DFT results

When a neutral vacant Cd site in CdSnBi2 [I-42d, #122] (32-atom cell, chemical potentials of the pure elements) is calculated with GGA-PBEsol, the E_f is 0.42 eV.
When a neutral vacant F site (site 3 of 4) in KSb4F13 [I-4, #82] (36-atom cell, chemical potentials of the pure elements) is calculated with GGA-PBEsol, the E_f is 4.63 eV.
When a neutral vacant Te site (site 3 of 3) in W2Mo2S5Te3 [P3m1, #156] (48-atom cell, chemical potentials of the pure elements) is calculated with GGA-PBEsol (remark: doubtful: it includes the strain energy of another functional's geometry), the E_f is 1.77 eV.
We ran TM on neutral antisite Cu on the Pt sublattice in Pt2Cu3Zn3 [Pmmm, #47] (32-atom cell, chemical potentials of the pure elements) (remark: doubtful: it includes the strain energy of another functional's geometry) and found that its E_f is 1.22 eV.